Calculated properties

| formula | space group | system | theory | computed E_CBM − E_VBM of the bands used (negative for an overlap) [eV] |
|---|---|---|---|---|
| K2RhInH6 | Fm-3m | temperature: 300, doping: 20 | r²SCAN's bands with HSE06's correction to the gap (without spin-orbit coupling) | 0.92 |
| Cs2AuBi | Cmcm | temperature: 600, doping: 19 | r²SCAN's bands with HSE06's correction to the gap (without spin-orbit coupling) | 1.51 |
| cubic K2PdBr6 | - | temperature: 300, doping: 20 | r²SCAN's bands with HSE06+D3's correction to the gap (without spin-orbit coupling) | 1.23 |
| SrAlGeH | P3m1 | temperature: 300, doping: 19 | r²SCAN's bands with HSE06's correction to the gap (without spin-orbit coupling) | 1.21 |
| AlGeTe3 | R-3 | temperature: 300, doping: 19 | r²SCAN's bands with HSE06's correction to the gap (without spin-orbit coupling) | 1.70 |